| compound | symmetry | theory | heat of formation [eV/atom] |
|---|---|---|---|
| orthorhombic La2HfCo | Pnma, #62 | r2SCAN | 0.10 |
| orthorhombic Ba2MnGaSe5 | Cmc2_1, #36 | r²SCAN+rVV10 | -1.46 |
| Ac2RhSi3 | Fmmm | r2SCAN | -0.89 |
| orthorhombic ScAu6Zn5 | Cmmm, #65 | r2SCAN | -0.34 |
| tetragonal Cr3Rh4Ge | I4/mmm, #139 | r2SCAN | -0.29 |
| cubic Ra2CrNbO6 | Fm-3m, #225 | r²SCAN+U | -2.98 |
| orthorhombic Sr2RhAs | Amm2, #38 | r²SCAN+rVV10 | -0.81 |
| Mg7Ag2Ga | P3m1 | r2SCAN | -0.07 |
| trigonal IrAsBr2 | P3m1, #156 | r²SCAN+rVV10 | -0.41 |
| hexagonal AuTaS2 | P-6m2, #187 | r2SCAN | -0.90 |
| orthorhombic CsLiGd2S4 | Cmcm, #63 | r²SCAN+rVV10 | -2.11 |
| orthorhombic ScZn2In | Amm2, #38 | r2SCAN | -0.31 |